When BiCr(PO4)2 (space group #164) is calculated with HSE, the largest absolute integrated magnetization in any Cr atomic sphere is 2.43 μ_B.